Simulation summary

Crystal  Symmetry  Case  Method  Result
Cu2HfSSe2  C2/m  -  DFT-PBEsol  cell volume per atom 19.5 Å3/atom
Rh2PdZn3(101)  P4/mmm  11.3 Å film  r²SCAN+D3(BJ)+SOC  density of states within about 0.2 eV of the Fermi energy 0.482 states/eV per atom